DFT results

hexagonal lanthanum oxide (P-3m1), silicon substituting for lanthanum, charge -1, atom: Si with 3 O at 1.72 to 1.82 Å, part of the defect; r2SCAN meta-GGA; ground-state q_Bader(Si) 1.77 e
β-silicon nitride, nitrogen self-interstitial, charge -2, spin 1/2, about C1 symmetry, nucleus: N with 3 Si at 1.70 to 1.83 Å, 2.3 Å from the atom with the most spin; r2SCAN on HSE06 geometries (remark: this charge is never the stable one; in a test radical the isotropic part was over 25% off the all-electron value); isotropic hyperfine parameter A_iso of ¹⁴N 8.58 MHz; nitrogen-14 anisotropic hyperfine parameter (A∥ − a)/2 5.42 MHz
W5Si3 (I4/mcm), W on Si's site, site of multiplicity 4 and symmetry 422; r2SCAN meta-GGA; Ω_rel (supercell size: 128 sites) 8.6 Å3; net atomic charge of antisite W from Bader analysis -0.13 e
hydroxylated wurtzite ZnO(0001) surface with 5.6 OH per nm² in bridge sites, surface O atom (bonded to H and 2 Zn; accepting an H bond from O, donating an H bond to O; 0.2 Å above the adsorbate-free surface's top heavy atom; one of 2 alike) beside intact adsorbed EtOH, surface coverage 0.92 nm⁻²; r2SCAN+rVV10 (remark: the slab has an unscreened polarization field; at best metastable, as a reacted form is lower; a bond of the surface opens); internuclear distance of the oxygen-hydrogen bond 0.97 Å; d_min(O–Zn) 2.04 Å; maximum bond distance r_max(O–Zn) 2.05 Å; H-to-acceptor separation in the H bond donated to oxygen 2.02 Å; d(H···A) of the H-bond accepted from O 2.25 Å